First-principles data

When the (100) surface of Co5Ag3 (space group Imm2) (6.6 Å film) is calculated with DFT-PBEsol, the computed E_g is 0.0 eV.

When Ca substituting for La in La2Ir4CuP3 (space group P-4m2) (1 in 6) is calculated with r2SCAN-L (remark: doubtful: it includes the strain energy of another functional's geometry), the ΔE_sub is 0.8 eV.

When Mo9Pt2Ag (space group P2/m) is calculated with DFT (r2SCAN), the a is 5.594 Å, the lattice parameter b is 3.958 Å and the unit cell dimension c is 8.843 Å.

We ran DFT-PBEsol on ScAuGa (space group Pnma) and found that its mean atomic volume is 18 Å³/atom.

We ran hybrid DFT (HSE06) on a (1 1 0)-oriented RuCuAl2 surface (space group Fm-3m) (10.5 Å film) (remark: doubtful: it includes the strain energy of another functional's geometry) and found that its specific surface energy is 1.5 J m⁻².

We ran DFT (r2SCAN) on NbMo3 (space group Immm) and found that its near-Fermi-level density of states (DOS, window half-width ≈ 0.4 eV) is 0.495 states/eV per atom.

We ran DFT (r2SCAN) on YSc2InN (space group P4/mmm) and found that its density ρ is 5.286 g/cm^3, its average nearest-neighbor distance is 2.466 Å, its average distance from Sc to its 2 nearest neighbors is 2.256 Å and its average distance from Y to its 2 nearest neighbors is 2.374 Å.

When YScAuAg (space group F-43m) is calculated with DFT-PBEsol, the near-Fermi-level density of states (DOS, window half-width ≈ 0.4 eV) is 0.893 states/eV per atom.

When a (11-20)-oriented PbSnPo2 surface (space group R-3m) (9.2 Å film) is calculated with DFT-PBEsol, the specific surface energy is 0.3 J m⁻².

We ran hybrid DFT (HSE06) on the (001) surface of Ba2TaN3 (space group C2/c) (19.7 Å film) and found that its specific surface energy is 0.7 J m⁻².

When neutral aluminum on the gold site in Mg3Y3Au2Al (space group P-62m) (27-atom cell) is calculated with DFT (r2SCAN), the average outward displacement of the defect's nearest neighbors is 0.037 Å and the displacement d_max of the most displaced host atom is 0.070 Å.

We ran hybrid DFT (HSE06) on the neutral lanthanum vacancy (next to 3 As, 1 Se and 2 Te) in La6As3TeSe2 (space group P-1) (36-atom cell, from the pure elements) (remark: doubtful: it includes the strain energy of another functional's geometry) and found that its formation enthalpy is 3.4 eV.

We ran PET-OMAD-S (machine-learned potential) on ordered Sr0.5Ca0.5AsP2 (space group P1) and found that its Hill shear modulus is 27.40 GPa, its modulus of elasticity (Hill average) is 69.07 GPa, its maximum zone-centre vibrational frequency of the computational cell is 444.9 cm⁻¹, its energy of mixing ΔE_mix (reference states: CaAsP2 and SrAsP2, both in space group P-1) is 5.795 meV per atom, its polycrystalline Poisson's ratio ν (Hill average) is 0.261 and its longitudinal wave velocity of the polycrystalline aggregate is 4.706 km s⁻¹.

When a rubidium-on-strontium substitution in strontium dialuminate (SrAl4O7) (space group C2/c) (1 in 4) is calculated with DFT-PBEsol, the total magnetization of the cell is 1 μB and the maximum site-projected spin moment is 0.334 μB.

When a (0 0 1)-oriented BaCa2Sn surface (space group Cmcm) (4.5 Å film) is calculated with DFT (r2SCAN), the specific surface energy is 0.6 J m⁻².

We ran hybrid DFT (HSE06) on the (001) surface of Nb5Ru6Pt (space group Immm) (19.0 Å film) and found that its computed E_g is 0.0 eV.